Computed values

HfZrSi2SeS in Imm2, #44 / PET-OMAD-S (machine-learned potential) / transverse sound velocity v_t of the polycrystalline aggregate: 3.320 km/s / Debye temperature from elastic wave velocities: 425.4 K
Sr3Ca5 in I4/mmm, #139 / DFT (PBE) / transverse sound velocity v_t of the polycrystalline aggregate: 1.864 km/s / Debye temperature from elastic wave velocities: 171.9 K
Sr2Pd3AuGe4 in C222 / PET-MAD-S 1.6 (machine-learned potential) / transverse sound velocity v_t of the polycrystalline aggregate: 1.950 km/s / Debye temperature from elastic wave velocities: 239.0 K
Al4MgZnO8 in F-43m, #216 / MACE-MPA-0 (machine-learned potential) / transverse sound velocity v_t of the polycrystalline aggregate: 4.992 km/s / Debye temperature from elastic wave velocities: 775.5 K
MgZnCdO3 in Cm, #8 / SevenNet-l3i5 (machine-learned potential) / transverse sound velocity v_t of the polycrystalline aggregate: 2.515 km/s / Debye temperature from elastic wave velocities: 352.0 K
Ag2AlInO4 in P-31m, #162 / MACE-MPA-0 (machine-learned potential) / transverse sound velocity v_t of the polycrystalline aggregate: 2.833 km/s / Debye temperature from elastic wave velocities: 399.3 K
Si7Ge in P-43m, #215 / DFT (PBEsol) / transverse sound velocity v_t of the polycrystalline aggregate: 4.676 km/s / Debye temperature from elastic wave velocities: 563.9 K
Si10GeCSn8 in P1 / PET-OMat-S (machine-learned potential) / transverse sound velocity v_t of the polycrystalline aggregate: 2.758 km/s / Debye temperature from elastic wave velocities: 313.9 K
NiPtAs4 in P21/c / DFT (PBEsol) / transverse sound velocity v_t of the polycrystalline aggregate: 2.923 km/s / Debye temperature from elastic wave velocities: 378.7 K
InGa3Sb4 in P-43m, #215 / DFT-LDA (remark: doubtful) / transverse sound velocity v_t of the polycrystalline aggregate: 1.791 km/s / Debye temperature from elastic wave velocities: 194.4 K
Sr4Ca4SnGe3 in Pm, #6 / PET-OMat-S (machine-learned potential) / transverse sound velocity v_t of the polycrystalline aggregate: 2.310 km/s / Debye temperature from elastic wave velocities: 239.8 K
K4Na4AsPCl2 in Pm / PET-OMat-S (machine-learned potential) / transverse sound velocity v_t of the polycrystalline aggregate: 1.655 km/s / Debye temperature from elastic wave velocities: 173.9 K
AsP3Nb4O16 in P1, #1 / SevenNet-0 (machine-learned potential) / transverse sound velocity v_t of the polycrystalline aggregate: 2.742 km/s / Debye temperature from elastic wave velocities: 376.9 K
CsRbNa4B2O6 in Pmm2, #25 / DFT (PBE) / transverse sound velocity v_t of the polycrystalline aggregate: 2.443 km/s / Debye temperature from elastic wave velocities: 332.1 K
NaLi7HfO6 in P1, #1 / SevenNet-0 (machine-learned potential) / transverse sound velocity v_t of the polycrystalline aggregate: 3.259 km/s / Debye temperature from elastic wave velocities: 504.6 K
InGa2AlSb4 in Cm, #8 / DFT (r2SCAN) / transverse sound velocity v_t of the polycrystalline aggregate: 2.417 km/s / Debye temperature from elastic wave velocities: 255.6 K
NaLiTaNbO6 in R3, #146 / DFT (PBE) / transverse sound velocity v_t of the polycrystalline aggregate: 3.093 km/s / Debye temperature from elastic wave velocities: 451.6 K
SnSi3Ge4 in P-43m, #215 / DFT (PBE) / transverse sound velocity v_t of the polycrystalline aggregate: 3.287 km/s / Debye temperature from elastic wave velocities: 376.2 K
ZrSnGeSiO8 in Pm, #6 / DFT (PBEsol) / transverse sound velocity v_t of the polycrystalline aggregate: 4.404 km/s / Debye temperature from elastic wave velocities: 666.9 K
V12FeCoNi2 in Fm-3, #202 / PET-OMat-S (machine-learned potential) / transverse sound velocity v_t of the polycrystalline aggregate: 3.608 km/s / Debye temperature from elastic wave velocities: 515.0 K
CsRbPtI6 in F-43m, #216 / SevenNet-0+D3(BJ) (machine-learned potential) / transverse sound velocity v_t of the polycrystalline aggregate: 0.852 km/s / Debye temperature from elastic wave velocities: 84.05 K
TiSiO4 in Cmmm / DFT (PBEsol) / transverse sound velocity v_t of the polycrystalline aggregate: 5.916 km/s / Debye temperature from elastic wave velocities: 935.0 K
Tl3AsSe2S in Cm / MACE-MPA-0 (machine-learned potential) / transverse sound velocity v_t of the polycrystalline aggregate: 0.712 km/s / Debye temperature from elastic wave velocities: 75.77 K
Ti2CuAl in Pmmm, #47 / DFT (PBEsol) / transverse sound velocity v_t of the polycrystalline aggregate: 3.277 km/s / Debye temperature from elastic wave velocities: 445.2 K
Cd3ZnTe2Se2 in Cmm2, #35 / PET-OMAD-S (machine-learned potential) / transverse sound velocity v_t of the polycrystalline aggregate: 1.682 km/s / Debye temperature from elastic wave velocities: 182.1 K
ZnNi3O4 in Pm-3m / rigid-ion Morse (force field) (remark: not the ground state) / transverse sound velocity v_t of the polycrystalline aggregate: 4.100 km/s / Debye temperature from elastic wave velocities: 647.7 K
SrCd3F8 in Pm-3m, #221 / DFT (PBEsol) / transverse sound velocity v_t of the polycrystalline aggregate: 2.258 km/s / Debye temperature from elastic wave velocities: 315.9 K
NiPt2Fe3 in C2/m, #12 / PET-OMat-S (machine-learned potential) / transverse sound velocity v_t of the polycrystalline aggregate: 2.398 km/s / Debye temperature from elastic wave velocities: 338.3 K
Hf2CN in P4/mmm, #123 / DFT (r2SCAN) / transverse sound velocity v_t of the polycrystalline aggregate: 3.920 km/s / Debye temperature from elastic wave velocities: 561.9 K
Nb3SbO10 in Cm / SevenNet-0 (machine-learned potential) / transverse sound velocity v_t of the polycrystalline aggregate: 2.507 km/s / Debye temperature from elastic wave velocities: 342.0 K
Cd6S3TeSe2 in P31m, #157 / PET-OMat-S (machine-learned potential) / transverse sound velocity v_t of the polycrystalline aggregate: 1.732 km/s / Debye temperature from elastic wave velocities: 188.9 K
AlGa3Sb4 in P-43m, #215 / PET-OMat-S (machine-learned potential) / transverse sound velocity v_t of the polycrystalline aggregate: 2.465 km/s / Debye temperature from elastic wave velocities: 261.5 K